First-principles data

Within hybrid DFT (HSE06), BaMgAuGa₂(100) [Imm2] (4.5 Å thick film) is found to have an E_vac − E_F of 2.52 eV.
RuIn₃(100) [Pnma] (10.9 Å thick film) was studied in HISS (remark: doubtful: it includes the strain energy of another functional's geometry), where its E_surf equals 1.38 J/m2.
Within hybrid DFT (HSE06), SnSiGe₂(010) [Pmc2₁] (hydrogen-terminated film, 21.3 Å thick) is found to have a VBM depth below vacuum of 4.40 eV.
Within DFT (r2SCAN), the (010) surface of Ag3SeF2 [Immm] (10.3 Å film) is found to have an E_surf of 0.34 J/m2.
Within SevenNet-0+D3(BJ) (machine-learned potential), a sodium atom occupying a strontium lattice site (site 2 of 2) in α-SrSiO₃ [C2/c] (1 out of 6) is found to have a substitutional energy of 4.92 eV.
Si4PN3 [C2/m] was studied in r²SCAN0, where its onset energy of strong light absorption (abs. coeff. 10/μm) equals 3.160 eV, its 589 nm reflectivity equals 21.17 %, its refractive index at a wavelength of 589 nm equals 2.700, its extinction coefficient at 589 nm equals 0.099, its refractive index at a wavelength of 193 nm equals 2.549 and its extinction coefficient at 193 nm equals 1.099.
InAlP₂(110) [I4̄2d] (8.0 Å thick film) was studied in DFT (PBEsol), where its computed minimum direct band gap equals 1.723 eV. In experiments on Al0.5In0.5P (alloy, F-43m), the smallest direct gap is 2.61 eV (film, 6e+17 carriers per cm³, p-type cladding layer in laser structure, photoreflectance).
Bi substituting for Si in Ag2CdSiS4 [Pmn21] (1 in 4) was studied in DFT (r2SCAN), where its substitutional energy equals 2.72 eV.
Within DFT (r2SCAN), a bismuth atom occupying a germanium lattice site in clinopyroxene MnGeO₃ (1 out of 8) (remark: not the ground state) is found to have an a-axis length of 10.14 Å, a b of 9.228 Å, a unit-cell parameter c of 5.336 Å, an average distance from the impurity site to the 4 nearest atoms of 2.200 Å and a per-atom volume change ΔV/V_0 of 2.503 %.
Within optB88-vdW, PtNi₂Ga(100) [I4̄m2] (5.6 Å thick film) is found to have an E_vac − E_F of 4.84 eV.
Within DFT (r2SCAN), ZrRhAg₂(100) [I4/mmm] (5.7 Å thick film) is found to have an E_surf of 1.89 J/m2.
Within DFT (r2SCAN), Co₂Ni₃PtSi₆ [Pm] is found to have a mean Ni–neighbor distance (6 nearest neighbors) of 2.379 Å and a mean Pt–neighbor distance (6 nearest neighbors) of 2.465 Å.
Within optB88-vdW, ZrTaNb₉ [Cm] (remark: doubtful: it includes the strain energy of another functional's geometry) is found to have an excess enthalpy over a mechanical mixture of C2/m Ta₂Nb₉ and C2/m Zr₂Nb₉ of 5.831 meV/atom.
In₇GaAl₂P₈Sb₂ [Pm] was studied in MS0 (remark: doubtful: it includes the strain energy of another functional's geometry), where its formation energy per atom equals -0.27 eV/atom.
Y₅Pd₄Ga [P4/mmm] was studied in DFT (PBEsol), where its DOS near E_F (about ±0.4 eV) equals 0.615 states/eV per atom.
Within r²SCAN+SOC, rock-salt InAs [Fm-3m] is found to have a DOS near E_F (about ±0.2 eV) of 0.537 states/eV per atom and a mean carrier speed at the Fermi energy of 7.718 10⁵ m/s.
A neutral carbon vacancy (next to 2 Ta, 2 V and 2 W) in Ta₅W₂VC₈ [Cm] (48-atom host supercell, chemical potentials taken from the elemental phases) was studied in r²SCAN+D3(BJ)-ATM (remark: doubtful: it includes the strain energy of another functional's geometry), where its energy of formation equals 0.09 eV.
A sheet of α-ZrNCl [Pmmn] (3 layers) was studied in TM, where its direction-averaged hole mass m_h (harmonic mean) equals 0.466 m_0.
Within DFT (r2SCAN), a neutral titanium vacancy (next to 4 Al and 8 Ti) in Ti₄CuAl [P4/mmm] (24-atom host supercell, chemical potentials taken from the elemental phases) is found to have an energy of formation of 2.39 eV.
Within MACE-MPA-0 (machine-learned potential), Nb₄AlSiC₂(112̄0) [P6̄m2] (6.3 Å thick film) is found to have an E_surf of 2.27 J/m2.
A zirconium atom occupying a titanium lattice site in Ti₂Co₃Ni [R3̄m] (1 out of 8) was studied in SOGGA, where its DOS near E_F (about ±0.4 eV) equals 1.381 states/eV per atom, its spin polarization ratio near the Fermi energy equals -24.38 %, its net spin magnetization integrated over the cell equals 8.184 μ_B and its max. atomic spin moment m_s equals 0.923 μ_B.
The (010) surface of Y6P5As [C2/m] (11.9 Å film) was studied in HSEsol, where its computed band gap equals 0.00 eV.
Within DFT (PBEsol), RbCrSe₂(112̄0) [R3m] (5.7 Å thick film) is found to have a VBM depth below vacuum of 3.11 eV.
P substituting for Se (site 3 of 3) in TiMo3S5Se3 [P3m1] (1 in 9) was studied in vdW-DF-C09 (remark: doubtful: it includes the strain energy of another functional's geometry), where its substitutional energy equals 1.23 eV.